With HSE06 hybrid DFT, we obtain for a substitutional arsenic impurity at the selenium site (site 2 of 3) in trigonal ZrMoSe3Te (P3m1) (1-in-12 replacement) a density of electronic states g(E) within roughly 0.4 eV on either side of the Fermi level of 0.338 states/eV per atom.

Calculations on monoclinic calcium lanthanum tin nitride (CaLa2SnN) (P2/m) with HSE06 hybrid DFT yield a density of electronic states g(E) within roughly 0.4 eV on either side of the Fermi level of 0.363 states/eV per atom.

With DFT-LDA, we obtain for a substitutional oxygen impurity at the nitrogen site (site 2 of 2) in triclinic Ga6N2PAs3 (P1) (1-in-4 replacement) a density of electronic states g(E) within roughly 0.4 eV on either side of the Fermi level of 0.119 states/eV per atom.

With HISS, we obtain for Pt substituting for Ni (4-fold site) in AuNi5Te8 (I-4m2) (1 in 10) a density of electronic states g(E) within roughly 0.4 eV on either side of the Fermi level of 0.418 states/eV per atom.